First-principles data

ordered Rb₀.₅Na₀.₅Ag₂AuS₂ (C2/m, #12)
functional: DFT (PBEsol)
volume: 25.6 Å^3/atom

FeCo (Amm2, #38)
functional: DFT (PBEsol)
remark: doubtful
unit-cell edge length a: 3.887 Å
unit-cell parameter b: 7.294 Å
cell parameter along the c axis: 4.215 Å
density: 9.569 g/cm3
⟨dNN⟩: 2.395 Å
measured: FeCo (phase not stated): density = 8.3 g/cm³ (Permendur, nominal 50% Co)

CsYS₂O₈ (P3̄m1, #164), on the lattice of CsScS2O8
functional: DFT (PBEsol)
calculated band gap: 5.19 eV

RuAl2 (Fddd), +0.5% biaxial strain in the (100) plane
functional: r²SCAN+SOC
volume: 13.8 Å^3/atom

BeZn₃Se₄ (P3m1, #156)
functional: r2SCAN meta-GGA
formation enthalpy: -0.83 eV atom⁻¹

ordered TiTa₀.₅Nb₀.₅Ru₂ (P4/mmm, #123)
functional: r²SCAN+D3(BJ)
formation enthalpy: -0.58 eV atom⁻¹

NaLiTeO4 (I-4), +0.8% uniaxial strain along [110]
functional: HSE06 hybrid DFT
frequency of the lowest Γ-point optical mode (negative values denote imaginary frequencies): 142.5 cm⁻¹

NiGeO₃ (R3̄, #148)
functional: r²SCAN+rVV10
remark: doubtful
directional harmonic mean hole mass ⟨1/mh*⟩⁻¹: 4.254 mₑ

ordered Ba₀.₅Sr₀.₅WO₄ (I4̄, #82)
functional: r2SCAN meta-GGA
aggregate compressional wave velocity VP: 4.141 km/s
transverse sound velocity vt of the polycrystalline aggregate: 2.186 km/s
ΘD (elastic): 289.8 K

SiBr₂Cl (C2/m, #12), at 2 GPa
functional: GW (G₀W₀@HSE06)
calculated direct gap Eg,dir: 7.023 eV

YAlO₂S (P4mm, #99)
functional: r2SCAN meta-GGA
calculated band gap: 4.03 eV

KSr₂O₆I (R3̄, #148), +1.5% biaxial strain in the (11-20) plane
functional: DFT (PBEsol)
calculated direct gap Eg,dir: 3.044 eV

NaIrSe₂ (R3̄m, #166)
functional: HSE06 hybrid DFT
calculated band gap: 1.76 eV

Ba₂AuN (R3m, #160)
functional: PET-MAD-S 1.6 (machine-learned potential)
C11: 39.20 GPa
C12: 43.59 GPa
C13: 29.41 GPa
C33: 76.94 GPa
C44: 16.42 GPa

ordered Ta₁.₅Nb₀.₅WAg (Pmm2, #25), on the lattice of Ta3NbW2Ru2
functional: r²SCAN+rVV10
calculated band gap: 0.00 eV

Zn3Al2S5Se (R3)
functional: DFT (PBEsol)
electron band mass: 0.21 mₑ

YAsO₃ (R3m, #160)
functional: SevenNet-0+D3(BJ) (machine-learned potential)
formation enthalpy: -2.44 eV atom⁻¹

ordered MgAs₀.₅P₃.₅ (P1, #1)
functional: PBEsol0+SOC
calculated direct gap Eg,dir: 1.769 eV

Hf₃Ru₂Ir (P4/mmm, #123)
functional: DFT (PBEsol)
K0: 215 GPa

NaSnI₃ (Cmc2₁, #36)
functional: DFT-LDA
formation enthalpy: -1.08 eV atom⁻¹

BeZn₂O₃ (Imm2, #44)
functional: PBEsol+D3(BJ)
calculated band gap: 1.75 eV

ZnCd2HgS3Se (Pm)
functional: MACE-MPA-0 (machine-learned potential)
polycrystalline shear modulus in the Voigt-Reuss-Hill approximation: 16.91 GPa
polycrystalline Young's modulus (Hill): 45.57 GPa
highest Gamma-point phonon wavenumber of the calculated cell: 276.2 cm⁻¹
ΔE_mix vs. Amm2 Cd₃HgS₃Se and Amm2 Zn₃HgS₃Se: 15.17 meV/atom
Poisson's ratio (Voigt–Reuss–Hill average): 0.347
aggregate compressional wave velocity VP: 3.669 km/s

Y₄AgAl₃ (I4/mmm, #139)
functional: PET-OMat-S (machine-learned potential)
formation enthalpy: -0.41 eV atom⁻¹

SrLu₂S₂H₄ (I4/mmm, #139), +1% uniaxial strain along [100]
functional: r2SCAN meta-GGA
frequency of the lowest Γ-point optical mode (negative values denote imaginary frequencies): 69.74 cm⁻¹